Simulation summary

The reaction HfCl4 → HfCl3* + Cl* at a full inhibitor layer of 3-hexyne (bound by hexyne + H* → C6H11*; 2.8 per nm²), less one molecule per cell, on wurtzite-type CoO(0001) surface with a bridging OH coverage of 5.7 nm⁻² (model of the native oxide of Co) (1.40 nm² cell) was studied in HSE06-D3(BJ)//r2SCAN+rVV10 (remark: not checked against measurements), where its ETS relative to the separated reactants equals -2.93 eV, its barrier height measured from the adsorbed state equals 0.43 eV, its ΔETS, inhibited minus uninhibited surface, each at its best site equals 0.03 eV and its final-state energy with products adsorbed, relative to reactants at infinite separation equals -3.17 eV.
The reaction Ru(chd)(CO)2* + H2 → Ru(chd)(CO)2(H2) (which leaves the surface) on amorphous Ta2O5 with 4.7 OH per nm², carrying the product of Ru(chd)(CO)3 → Ru(chd)(CO)2* + CO (1.27 nm² cell, gas at 10 Pa) was studied in transition-state theory on HSE06-D3(BJ)//r2SCAN+rVV10 (remark: not checked against measurements; one patch of a glass that a learned potential made; the precursor's own reaction is doubtful; the slab has a lower form), where its Arrhenius-form activation energy for release of the gaseous product from the surface at 250 °C equals 1.06 eV and its log10(k_des/s⁻¹) of the gaseous product at 250 °C equals 7.6.
MoCl5 adsorbed on a full inhibitor layer of (dimethylamino)trimethylsilane (bound by SiMe3(NMe2) → SiC5H14N* + ½ H2; 2.0 per nm²) on bare (111) face of rhodium (0.99 nm² cell) was studied in rev-vdW-DF2//r2SCAN+rVV10 (remark: not checked against measurements; its electronic state is in doubt; r2SCAN+rVV10's magnetism here may be an artefact; the inhibitors move aside, over an unknown barrier), where its molecular E_ads, negative for exothermic adsorption equals -3.49 eV.
Tetraisopropoxohafnium adsorbed on a full inhibitor layer of aniline (bound by aniline + OH* → C6H6N* + H2O; 4.2 per nm²), less one molecule per cell, on amorphous HfO2 surface bearing 6.7 OH groups per nm² (1.19 nm² cell) was studied in rev-vdW-DF2//r2SCAN+rVV10 (remark: not checked against measurements; crowded by its periodic images; one patch of a glass that a learned potential made), where its molecular E_ads, negative for exothermic adsorption equals -0.93 eV.
The reaction CCTBA → Co2(CO)5(C6H10)* + CO (CCTBA = dicobalt hexacarbonyl tert-butylacetylene) at a full inhibitor layer of (dimethylamino)trimethylsilane (bound by SiMe3(NMe2) + H* → SiC3H9* + C2H7N; 2.8 per nm²), less one molecule per cell, on amorphous SiO2 surface bearing 4.1 OH groups per nm² (1.45 nm² cell) was studied in optB88-vdW//r2SCAN+rVV10 (remark: not checked against measurements; one patch of a glass that a learned potential made; the slab has a lower form), where its final-state energy with products adsorbed, relative to reactants at infinite separation equals 0.26 eV and its overall reaction energy, separated reactants to separated products equals 0.45 eV.
The reaction [C4H9S]* + HfCl4 → Cl* + [C4H9S]HfCl3 at a full inhibitor layer of butanethiol (bound by BuSH → C4H9S* + ½ H2; 5.9 per nm²) on bare (100) face of copper (1.01 nm² cell) was studied in r2SCAN+rVV10 (remark: not checked against measurements), where its overall reaction energy, separated reactants to separated products equals 0.78 eV.
The reaction O-[C6H11]* + HfCl4 → O-HfCl3* + [C6H11]Cl at a full inhibitor layer of 3-hexyne (bound by hexyne + H* → C6H11*; 3.1 per nm²) on TiN(111), with a full layer of O in the places of the next N, and H on one O in three (1.62 nm² cell, gas at 10 Pa) was studied in transition-state theory on r2SCAN+rVV10 (remark: not checked against measurements; from a constrained structure, not a true saddle; with estimated vibrations), where its log10 of the attempt frequency for reaction from the adsorbed state in s⁻¹ at 250 °C equals 10.9 and its log10 of the rate constant from the adsorbed state in s⁻¹ at 250 °C equals -30.0.
The reaction Ru(EtCp)2 → Ru(EtCp)* + EtCp* (Ru(EtCp)2 = bis(ethylcyclopentadienyl)ruthenium) at a full inhibitor layer of aniline (bound by aniline + OH* → C6H6N* + H2O; 4.9 per nm²), less one molecule per cell, on hydroxylated wurtzite ZnO(0001) (5.6 bridging OH/nm²) (1.44 nm² cell, gas at 10 Pa) was studied in transition-state theory on r2SCAN+rVV10 (remark: not checked against measurements; a structure isn't fully relaxed; a surface atom is drawn up, over an unknown barrier; from a constrained structure, not a true saddle; the polar slab has an unscreened field; with estimated vibrations), where its log10 of the attempt frequency for reaction from the adsorbed state in s⁻¹ at 250 °C equals 13.6 and its log10 of the rate constant from the adsorbed state in s⁻¹ at 250 °C equals -71.2.
The reaction Ru(dmpd)* + H2 → RuH* + Hdmpd on Cu2O(100) with 5.6 bridging OH per nm² (a model of copper's native oxide), carrying the product of O-H* + Ru(dmpd)2 → O-Ru(dmpd)* + Hdmpd (1.43 nm² cell, gas at 10 Pa) was studied in transition-state theory on rev-vdW-DF2//r2SCAN+rVV10 (remark: not checked against measurements; a bond of the adsorbed molecule is much longer than in the gas; a spin crossing wasn't calculated; the precursor's own reaction is doubtful; the product can fall back, so it assumes a further step that takes 1 s; the reference surface relaxed to a lower form), where its log10 of the site-normalised net rate (s⁻¹) at 150 °C, parallel reactions not considered equals -9.8, its log10 of the site-normalised net rate (s⁻¹) at 250 °C, parallel reactions not considered equals -9.9, its log10 of the site-normalised net rate (s⁻¹) at 350 °C, parallel reactions not considered equals -9.8 and its log10 of the site-normalised net rate (s⁻¹) at 450 °C, parallel reactions not considered equals -7.4.
Bis(ethylcyclopentadienyl)ruthenium adsorbed on a full inhibitor layer of aniline (bound by aniline → C6H6N* + H*; 2.7 per nm²), less one molecule per cell, on unpassivated (010)-oriented NiSi (Pnma axes, with b the smallest lattice constant) (1.13 nm² cell) was studied in transition-state theory on rev-vdW-DF2//r2SCAN+rVV10 (remark: not checked against measurements; crowded by its periodic images; the slab has a lower form; with estimated vibrations), where its Arrhenius E_des for intact molecular desorption at 250 °C equals 1.04 eV, its log10 of the rate constant for non-dissociative desorption in s⁻¹ at 150 °C equals 5.8, its log10 of the rate constant for non-dissociative desorption in s⁻¹ at 250 °C equals 8.2 and its log10 of the rate constant for non-dissociative desorption in s⁻¹ at 350 °C equals 9.8.
The reaction HfCp2Me2 → Hf(C5H5)Me2* + C5H5* (HfCp2Me2 = bis(cyclopentadienyl)dimethylhafnium) at a full inhibitor layer of 3-hexyne (bound by hexyne → C6H9* + ½ H2; 3.2 per nm²) on bare (0001) face of ruthenium (1.57 nm² cell, gas at 10 Pa) was studied in transition-state theory on rev-vdW-DF2//r2SCAN+rVV10 (remark: not checked against measurements; from a constrained structure, not a true saddle; the final products' energy is unknown; with estimated vibrations), where its log10 of the site-normalised net rate (s⁻¹) at 150 °C, parallel reactions not considered equals -44.6, its log10 of the site-normalised net rate (s⁻¹) at 250 °C, parallel reactions not considered equals -36.7 and its log10 of the site-normalised net rate (s⁻¹) at 350 °C, parallel reactions not considered equals -31.4.
Tetrakis(dimethylamido)hafnium adsorbed on a full inhibitor layer of pinacolborane (bound by HBpin → BC6H12O2* + ½ H2; 2.7 per nm²), less one molecule per cell, on bare W(110) (1.48 nm² cell, gas at 10 Pa) was studied in transition-state theory on r2SCAN+rVV10 (remark: not checked against measurements; with estimated vibrations), where its log₁₀ of the equilibrium fractional surface coverage of the undissociated molecule at 250 °C, reactions excluded equals -4.8.
Within transition-state theory on rev-vdW-DF2//r2SCAN+rVV10, tetrakis(dimethylamido)hafnium adsorbed on a full inhibitor layer of butanethiol (bound by BuSH → C4H9S* + H*; 3.6 per nm²), less one molecule per cell, on bare CoSi2(111) slab with a Si-Co-Si top trilayer (1.10 nm² cell, gas at 10 Pa) (remark: not checked against measurements; with estimated vibrations) is found to have a log₁₀ of the equilibrium fractional surface coverage of the undissociated molecule at 250 °C, reactions excluded of -6.5.
Within transition-state theory on optB88-vdW//r2SCAN+rVV10, the reaction N-H* + MoCp2H2 → N-MoH2(C5H5)* + CpH (MoCp2H2 = bis(cyclopentadienyl)dihydridomolybdenum) at a full inhibitor layer of acetic acid (bound by AcOH + NH2* → C2H3O2* + NH3; 4.3 per nm²) on a-Si3N4 slab terminated by NH2 (4.3 nm⁻²) and NH (4.3 nm⁻²) (1.16 nm² cell, gas at 10 Pa) (remark: not checked against measurements; from a constrained structure, not a true saddle; its edge-sharing tetrahedra may be unusually reactive; one patch of a glass that a learned potential made; other bonds change too; the slab has a lower form; with estimated vibrations) is found to have a log10 of the site-normalised net rate (s⁻¹) at 150 °C, parallel reactions not considered of -27.6, a log10 of the site-normalised net rate (s⁻¹) at 250 °C, parallel reactions not considered of -22.7 and a log10 of the site-normalised net rate (s⁻¹) at 350 °C, parallel reactions not considered of -19.3.
Within HSE06-D3(BJ)//r2SCAN+rVV10, the reaction [C2H5O]* + MoCl5 → Cl* + [C2H5O]MoCl4 at a full inhibitor layer of ethanol (bound by EtOH + OH* → C2H5O* + H2O; 4.5 per nm²), less one molecule per cell, on hydroxylated monoclinic ZrO2 (-111) surface with a bridging OH density of 4.5 nm⁻² (1.33 nm² cell) (remark: not checked against measurements) is found to have an overall reaction energy, separated reactants to separated products of -0.89 eV.
MoF6 adsorbed on Mo(110)-(2×1)-O (0.5 ML, threefold hollow sites) (1.12 nm² cell, gas at 10 Pa) was studied in transition-state theory on rev-vdW-DF2//r2SCAN+rVV10 (remark: not checked against measurements; includes a rearrangement of the surface), where its log₁₀ of the equilibrium fractional surface coverage of the undissociated molecule at 250 °C, reactions excluded equals 0.0.